First-principles data

[r2SCAN+rVV10] RuAl(110)/Pca2_1-Hf0.5Zr0.5O2(001)/RuAl(110) heterostructure under short-circuit boundary conditions, 8 cation planes thick, ordered alloy, CsCl-type RuAl strained to fit the film, abrupt single-domain model, polarization counted from cubic fluorite, with 1/2 O removed for each outermost cation at its top interface, at the bottom electrode (remark: this method missed its lab check; includes any change in the interface's bonding): change in the electron barrier on polarization switching (pointing away from the electrode minus toward it) = -0.11 eV, effective screening length = -0.009 Å